## niobium diboride in P6/mmm, No. 191, Ir diffusion via vacancies, on Nb's site, paired with a vacancy of Nb
r²SCAN results
remark: not checked against measurements; the ideal crystal is unstable in this method
vacancy–solute binding energy, positive for attraction: 0.21 eV